First-principles data

DFT (PBE) gives NiAuSe2 (Amm2) a volume of 22.6 Å³/atom.

DFT (PBE) predicts that a sheet of MoWTe4 (under an in-plane biaxial strain of +2.4%) has an energy relative to the unstrained cell of 12.86 meV/atom and a mean in-plane stress, positive in tension of 2.269 N/m.